Q: What does r²SCAN give for grain boundary diffusion of Br along the Σ5 (310)[001] symmetric tilt grain boundary in fcc Rh (remark: this method missed its lab check)?
A: The ΔE for moving the solute from its most stable bulk Rh site to the segregation site (negative = downhill) is -1.57 eV.